{"compound": "beta-Si3N4", "system": "B_Si-H_i associate, charge -1, spin 1/2, about C1 symmetry", "method": "DFT-HSE06", "remark": "this charge is never the stable one", "total spin-up minus spin-down population of the B atoms [electrons]": 0.00, "total spin-up minus spin-down population of the H atoms [electrons]": 0.80, "total spin-up minus spin-down population of the N atoms [electrons]": 0.20, "total spin-up minus spin-down population of the Si atoms [electrons]": 0.00}
{"compound": "cubic BN", "system": "V_B-V_N associate, charge +1, spin 1/2, about Cs symmetry", "method": "DFT-HSE06", "total spin-up minus spin-down population of the B atoms [electrons]": -0.02, "total spin-up minus spin-down population of the N atoms [electrons]": 1.02}
{"compound": "4H-SiC", "space_group": "No. 186", "system": "B_C-H_i associate, 4H polytype, charge -1, spin 1/2, on the quasi-cubic site of C, about Cs symmetry", "method": "PBEsol on HSE06 geometries", "remark": "this charge is never the stable one", "total spin-up minus spin-down population of the B atoms [electrons]": 0.07, "total spin-up minus spin-down population of the C atoms [electrons]": 0.29, "total spin-up minus spin-down population of the H atoms [electrons]": 0.12, "total spin-up minus spin-down population of the Si atoms [electrons]": 0.53}
{"compound": "quartz (SiO2)", "space_group": "No. 154", "system": "B_Si-Mg_Si associate, charge 0, spin 1/2, about C1 symmetry", "method": "r2SCAN on HSE06 geometries", "total spin-up minus spin-down population of the B atoms [electrons]": 0.00, "total spin-up minus spin-down population of the Mg atoms [electrons]": 0.00, "total spin-up minus spin-down population of the O atoms [electrons]": 1.00, "total spin-up minus spin-down population of the Si atoms [electrons]": 0.00}